DFT results

Nb2Ru4CuAl3 [Amm2], -0.8% biaxial strain in the (010) plane
functional: LDA
electronic DOS in a window of about ±0.2 eV centered on the Fermi energy: 0.535 states/eV per atom
E(ε) − E(0): 1.991 meV/atom
half-trace of the in-plane stress tensor (compression negative): -2.885 GPa

AuInH4 [Cmmm]
functional: MS2
electronic DOS in a window of about ±0.2 eV centered on the Fermi energy: 0.070 states/eV per atom

WN (tungsten mononitride) [P63mc]
functional: revPBE
electronic DOS in a window of about ±0.2 eV centered on the Fermi energy: 0.692 states/eV per atom
mean carrier speed at the Fermi energy: 3.867 10⁵ m/s

α-Ti [P63/mmc]
functional: r²SCAN
electronic DOS in a window of about ±0.2 eV centered on the Fermi energy: 0.901 states/eV per atom
mean carrier speed at the Fermi energy: 3.166 10⁵ m/s